Calculated properties

- aqueous SiF$_{3}$-SiH$_{3}$ + H2O reaction assisted by H$_{3}$PO$_{4}$ (Si–Si cleavage in a cluster model of silicon), 3 additional explicit H₂O, etchant at 1 mol L⁻¹, associative reaction path: ωB97M-V/SMD//B3LYP-D4 (remark: this method missed its lab check) ΔG(separated reactants → reactant complex) at 25 °C 17.4 kJ/mol, relative Gibbs free energy of TS1 (Si-O bond forming and 2 H transfers, 25 °C, separated reactants set to zero) 45.5 kJ/mol, Gibbs free energy of the intermediate (adduct) relative to the separated reactants at 25 °C 22.5 kJ/mol, second transition-state free energy at 25 °C for silicon–silicon bond cleavage with 2 hydrogen transfers, referenced to infinitely separated reactants 118.5 kJ/mol, relative Gibbs energy of the post-reaction complex (25 °C, separated reactants as zero) -87.9 kJ/mol
- RuOF$_{4}$ + SiF$_{2}$ → RuO(SiF$_{3}$)F$_{3}$ (insertion, gas phase): transition-state theory with Eckart tunneling on r2SCAN-D4//ωB97X-D3(BJ) (ωB97X-V for some structures) (remark: the same calculation in ωB97M-V missed its lab check on rates; overstated, as the saddle lies below the reactants; may be far slower at low pressure) decadic logarithm of the reaction rate constant in cm³ per molecule per second at 100 °C in the high-pressure limit -12.4, decadic logarithm of the reaction rate constant in cm³ per molecule per second at 200 °C in the high-pressure limit -12.8, decadic logarithm of the reaction rate constant in cm³ per molecule per second at 300 °C in the high-pressure limit -13.0, decadic logarithm of the reaction rate constant in cm³ per molecule per second at 400 °C in the high-pressure limit -13.1
- zinc-blende GeSi (F-43m), Ir on Ge's site, ordered model, neutral, 1 unpaired electron: PBEsol (partly with r2SCAN force constants) + T-matrix and Boltzmann transport (remark: the same calculation in r2SCAN missed its lab check; leaves out scattering by the defect's spin or reorientation; from a small supercell, whose images affect the defect strongly; the real, disordered material conducts heat much less well) threshold defect concentration (10% decrease in lattice thermal conductivity κ$_{lat}$, 300 K) 7.4e+17 cm⁻³, threshold defect concentration (50% decrease in lattice thermal conductivity κ$_{lat}$, 300 K) 2.2e+19 cm⁻³
- a bilayer of HfSSe (S-Hf-Se from the bottom) midway between AbC AbC and AbC BcA stacking, sites lettered from the bottom, anions in capitals: optB86b-vdW (remark: not checked against measurements) electrostatic potential jump from the vacuum below to the vacuum above -31.6 mV
- bimolecular gas-phase exchange SiBr$_{4}$ + SiH$_{2}$Cl$_{2}$ → SiHBr$_{3}$ + SiHBrCl$_{2}$: ωB97M-V//ωB97X-D3(BJ) Eckart κ(T) for the highest transition state at T = 100 °C 1, Eckart κ(T) for the highest transition state at T = 200 °C 1, Eckart κ(T) for the highest transition state at T = 300 °C 1, Eckart κ(T) for the highest transition state at T = 400 °C 1
- amorphous In2O3, O atom (bonded to 4 In; 2.62 Å from the defect) at an O vacancy holding one H (charge +1; as H on metal; the missing O was bonded to 4 In; nearest metals In at 2.3 Å, In at 2.4 Å, In at 2.5 Å, In at 2.5 Å and In at 3.0 Å): DFT (r2SCAN) (remark: not checked against measurements; a learned potential made the glass; without the cell's charged background, about 0.2 eV higher per unit of positive charge; with the core hole its sign may differ) initial-state chemical shift of the O 1s binding energy from its mean in the defect-free film -0.19 eV, initial-state ΔBE(O 1s) vs. the same atom without the defect -0.19 eV
- BiSbTe3 (P2/m), Ir on Bi's site, an ordered alloy: r2SCAN+rVV10 with HSE06 band edges (remark: this method missed its lab check) stable dopant charge state q (the only one) 0.00 e
- tetragonal SrTiO3 (I4/mcm), Co on Ti's site, net spin 1 μB at charge 0 and 2 μB at charge -1, in a metastable form at charge -1: HISS (remark: the spin is unsure; a lower electronic state was found; depends on the cell's size; may include a distortion of the host itself; such values missed their lab check) emission linewidth at 0 K for electron capture by the 0 charge state 0.65 eV
- non-crystalline In–Ga–Zn oxide with [In]:[Ga]:[Zn] = 2:3:1, O atom (bonded to 2 In and 1 Ga at 1.83 to 2.17 Å), defect-free quenched configuration #7: HSE06 on r2SCAN geometries (remark: such values missed their lab check; a learned potential made the glass) ¹⁷O quadrupole coupling C_Q (eQV_zz/h) 5.57 MHz
- MgAl$_{2}$O$_{4}$ spinel (Fd-3m), substitutional scandium on the aluminum site (Sc$_\text{Al}$), Δμ$_{i}$ = 0 for all elements, relative to the elemental phases: r2SCAN with HSE06 band edges (remark: not checked against measurements) defect formation energy E^f for a mid-gap Fermi level -0.57 eV, q minimizing the formation energy E$_{f}$(q) at E$_{F}$ = E$_{g}$/2 above the VBM 0.00 e
- amorphous In-Ga-Zn oxide (In:Ga:Zn = 5:1:3), O atom (bonded to 3 In and 1 Zn; 2.79 Å from the defect) at interstitial H (charge +1; as a hydroxyl; nearest metals Zn at 2.3 Å, Zn at 2.4 Å, Zn at 2.6 Å, In at 2.8 Å and Zn at 3.0 Å): LAK on r2SCAN geometries (remark: such values missed their lab check; a learned potential made the glass) ¹⁷O quadrupole coupling C_Q (eQV_zz/h) 1.73 MHz
- m-HfO$_{2}$, lutetium–lutetium defect pair (Lu$_\text{Hf}$–Lu$_\text{Hf}$), charge -1, spin 1/2, about C1 symmetry, nucleus: Lu with 7 O at 2.15 to 2.32 Å, part of the defect, 2.3 Å from the atom with the most spin: PBEsol on HSE06 geometries (remark: this charge is never the stable one; the isotropic part lacks core polarization) isotropic hyperfine constant a$_{iso}$ of lutetium-175 -18.1 MHz, anisotropic ¹⁷⁵Lu hyperfine constant b (A∥ = a + 2b) 2.66 MHz
- amorphous InZnO_x (In/Zn = 1/1), O atom (neighbours Zn at 1.95 Å (which has 4 O), In at 2.10 Å (6 O), In at 2.12 Å (6 O), Zn at 2.34 Å (5 O)), defect-free quenched configuration #5: r2SCAN ΔSCF (remark: not checked against measurements; a learned potential made the glass) O 1s core-level binding energy shift relative to the O average in the defect-free film -0.09 eV
- diamond-cubic Ge (Fd-3m), gallium–gallium defect pair (Ga$_\text{Ge}$–Ga$_\text{Ge}$), net spin moment: 1 μB for charge -1, 0 μB for charge -2: HISS (remark: the pair isn't bound at some charges) configuration coordinate displacement ΔQ for the -1/-2 transition 2.05 amu^½ Å, maximum ionic displacement between the -1 and -2 charge states 0.10 Å
- thermal ALD of Ni2Al3 on Al-terminated Ni2Al3(10-11) from Ni(CO)4, then AlCl3, then H2, doses: 10 Pa for 2 s then 100 Pa for 10 s then 100 Pa for 10 s, with 5 s purges: a mean-field microkinetic model on RPBE//rev-vdW-DF2 (worse than guessing on published processes) (remark: this model missed its lab check; growth from the precursor alone may be false; the model has no sink for the precursor's carbon, so any that stays limits growth; self-limited growth, off the film's composition) net Al loading per cycle at T = 400 °C 0.00 atoms/nm², net Ni loading per cycle at T = 400 °C 0.18 atoms/nm²
- rutile SnO$_{2}$, vacancy-assisted diffusion of substitutional niobium on tin sites, path: the lowest for long-range travel along one line, charge -3: hybrid DFT (HSE06) (remark: not checked against measurements) migration energy 3.91 eV, activation volume for migration (positive when the barrier increases with pressure) 2.4 Å³, rate of change of the diffusion barrier with equibiaxial tensile strain in the (001) plane -79 meV/%, minimum strain derivative of the migration barrier over orientations, uniaxial stress along [100] (tensile strain positive) -89 meV/%, max. dE_m/dε over orientations (uniaxial stress ∥ [100], tensile ε > 0) 56 meV/%
- AlN(10-10) surface with one OH on every surface Al atom and one H on every surface N atom, etch step *Al + *OH + HF(g) + NH3(g) → *Al-F + H2O(g) + NH3(g) (HF turning OH into H2O, with NH3 as the proton's relay), supercell cross-section 0.93 nm²: r2SCAN+rVV10 (remark: the surface is metastable, as it has a lower form) HOMO level of the slab before the etch step (E$_{vac}$ = 0) -6.95 eV, vacuum-referenced lowest unoccupied eigenvalue of the slab prior to the step -1.85 eV, vacuum-referenced energy of the slab's highest occupied state after reaction and desorption of any volatile product -7.17 eV, E$_{LUMO}$ − E$_{vac}$ of the slab (after the step, any gaseous product desorbed) -2.06 eV
- oxidation of the Ge–Si bond in GeH(SiH$_{3}$)(OH)-SiH$_{3}$ (a cluster model of SiGe) by aqueous H$_{2}$O$_{2}$ in the presence of NH$_{3}$, stepwise oxidation mechanism, with 3 additional explicit waters, etchant as a preformed complex at 1 M: ωB97M-V/SMD//B3LYP-D4 (remark: this method missed its lab check; ωB97M-V's barriers for Ge and SiGe are far above those from measured etch rates) largest free energy barrier at 25 °C measured from the reactants or any preceding minimum 65.8 kJ/mol, log10 of the reaction rate per bond in 1/s from the Eyring equation at 25 °C with the preassociated etchant complex at 1 M 1.3
- MgZnO$_{2}$(Pmc21):F_O 6.25%, 2.6×10²¹ cm⁻³, ordered alloy, periodic array of neutral dopants, site beside 2 Mg and 2 Zn, at the undoped r2SCAN lattice, site symmetry m, no spin-orbit coupling: DFT (r2SCAN) (remark: the same calculation in HSE06 missed its lab check; another form is close in energy, and other methods may prefer it) rigid-band blue shift of the absorption edge of the undoped host at the same electron density 1.588 eV, electron optical mass (pristine host, rigid-band model, same carrier concentration) 0.601 m_0, unscreened plasma energy of the undoped host in the rigid-band approximation at the same electron concentration 2.46 eV
- wurtzite GaN (P6$_{3}$mc), germanium–manganese defect pair (Ge$_\text{Ga}$–Mn$_\text{Ga}$), net spin moment: 3 μB for charge +2, 4 μB for charge +1: DD-r2SCAN (remark: the pair isn't bound at some charges; from an extrapolated curve; such barriers missed their lab check, and real ones can be far lower) classical e⁻ capture barrier (CCD curve crossing, q$_{initial}$ = +2) 1.96 eV, classical hole-capture energy barrier from the crossing of the configuration-coordinate curves, initial charge +1 0.00 eV
- F/W(100) with 30.0 F atoms nm⁻² adsorbed on the originally clean surface, 0.80 nm^2 surface supercell: RPBE//r2SCAN+rVV10 (remark: a rebuilt layer, which a real surface needn't reach; r2SCAN+rVV10 missed its lab check on level shifts; r2SCAN+rVV10's magnetism here may be an artefact) work function 5.26 eV, modification-induced work function change, ΔΦ 1.09 eV
- GaAs(110) clean surface, reaction PH3(g) → PH2* + H* (dissociative adsorption; PH2 goes to the Ga atom and H to the As atom) at two top atoms that face each other across a trough (bare Ga and bare As), periodic surface cell, 1.35 nm²: transition-state theory on HSE06-D3(BJ)//r2SCAN+rVV10 (remark: r2SCAN+rVV10 missed its lab check on barriers) log10 of the number of barrier crossings per second per free site from the gas at 1 Torr, 400 °C 4.2, log10 of the number of barrier crossings per second per free site from the gas at 1 Torr, 550 °C 3.9, log10 of the number of barrier crossings per second per free site from the gas at 1 Torr, 700 °C 3.7, log10 of the surface reaction rate constant in s⁻¹, starting from the adsorbed state, at 400 °C 7.8, log10 of the surface reaction rate constant in s⁻¹, starting from the adsorbed state, at 550 °C 8.6, log10 of the surface reaction rate constant in s⁻¹, starting from the adsorbed state, at 700 °C 9.2
- β-Ga$_{2}$O$_{3}$, calcium–hafnium defect pair (Ca$_\text{Ga}$–Hf$_\text{Ga}$), lowest formation energy configuration for each q: hybrid DFT (HSE06) (remark: not checked against measurements) relaxation volume of the defect with charge 0 20.6 Å³, strain derivative of the formation energy in charge state 0 under tensile biaxial strain in the (001) plane -344 meV/%, strain derivative of the defect formation energy under uniaxial tension along [100], charge state 0 -74 meV/%
- product complex of the gas-phase protolysis Cu(P(CH3)3)(acac) + HI → Cu(P(CH3)3)I + Hacac, singlet; Hacac: acetylacetone (enol), acac: acetylacetonate: ωB97X-D3(BJ) Cu-O bond length (bond that breaks during the reaction) 2.90 Å, Mayer bond order of the Cu–O bond broken in the reaction 0.02, H-I bond length (bond that breaks during the reaction) 4.28 Å, Mayer bond order of the H–I bond broken in the reaction 0.00, Cu–I distance (bond formed in the reaction) 2.41 Å, copper-iodine bond order from Mayer analysis for the bond that the reaction forms 0.94